{"formula": "oxygen vacancy near the Al2O3/GaN(0001) interface", "case": "1.1 Å from the N-face GaN (000-1) interface (interface 2) into the amorphous Al2O3", "xc": "TASK", "remark": "one site in one model; the defect moves or rebonds away from this site; the same calculation in HSE06 missed its lab check", "+1/0 CTL relative to the GaN VBM [eV]": 0.64}